First-principles data

| Formula | Symmetry | Method | Theoretical bandgap [eV] |
|---|---|---|---|
| Na3PaNp3S8 | R-3m | HSE06 | 1.5 |
| CsAgCeBr6 | P-31c | HSE06 | 1.9 |
| TiWP2 | Imm2 | r²SCAN | 0.0 |
| La5SnSi2 | I4/mcm | r²SCAN | 0.0 |
| WCr4Ru | F-43m | r²SCAN | 0.0 |
| Cu2C2N3H2Br2 | C2/c | r²SCAN | 0.5 |
| nickel dioxide | P63/mmc | r2SCAN+U+rVV10 | 1.7 |
| CaCr3O(PO4)3 | P21/m | HSE06 | 3.0 |